First-principles data

a cubic-derived (Fm-3m) HfO$_2$ (111) film with 5 layers of metal ions and vacuum on both sides (substitutional NH on O sites, 2 per side per 44 Å² cell) was studied in LDA on r²SCAN+rVV10 geometries (remark: not checked against measurements; the film left that phase as it relaxed, and what it became depends on the search; sensitive to the arrangement of H), where its magnitude of the difference between its faces' vacuum levels equals 0.00 eV.

polar orthorhombic (Pca21) HfO$_2$ with Ca on 6.25% of the cation sites and compensating vacancies on 3.12% of the O sites (epitaxial constraint: polar phase (111), biaxial strain 0%, orientation of lowest energy for this phase, 1 SQS, Hf$_{30}$Ca$_2$O$_{62}$) was studied in DFT-LDA (remark: not checked against measurements), where its energy relative to the polar Pca21 film equals 0.0 meV per formula unit.

A vacancy on the Ti sublattice (V$_\text{Ti}$) in tetragonal SrTiO$_3$ (net spin moment: 0 μB for charge -2, 1 μB for charge -3, metastable defect configuration for charge -2) was studied in HISS (remark: one charge is never the lowest (negative U); one vibration describes it poorly; depends on the cell's size; may include a distortion of the host itself; from an extrapolated curve; such values missed their lab check), where its Huang Rhys factor (charge -2, from the geometry of charge -3) equals 56 and its Huang Rhys factor (charge -3, from the geometry of charge -2) equals 160.

A surface O atom (bonded to H and 2 Al; donating an H bond to O; 0.2 Å below the adsorbate-free surface's top heavy atom) beside reacted EtOH (split into C2H5O (on Al) and H (on O)) on bare amorphous Al$_2$O$_3$ substrate (θ = 0.90 nm⁻²) was studied in r²SCAN on r²SCAN+rVV10 geometries (remark: one small patch, and a learned potential made the glass; other products may be lower), where its Bader charge of O (ground state) equals -1.54 e and its Bader charge of O (with the core hole, counting its charge) equals -0.89 e.